Computed values

formula, case, functional, Wiberg bond order from Zr to the ligand's alcohol O, Wiberg bond order from Zr to the ligand's carboxyl O, Wiberg bond order from Zr to the ligand's alcohol OH, lowest Wiberg bond order from Zr to hydroxide, highest Wiberg bond order from Zr to hydroxide, lowest Wiberg bond order from Zr to water
aqueous [Zr(C4H3O6)(OH)2(H2O)2]⁻, "distorted pentagonal bipyramidal, singlet, ligand bound by 1 alcohol O, 1 alcohol OH and 1 carboxyl O, protonated at coordinated alcohol O; ligand, in any protonation state: L-tartrate", ωB97M-V/SMD//B3LYP-D4 with no outer waters, 0.69, 0.38, 0.22, 0.81, 0.82, 0.33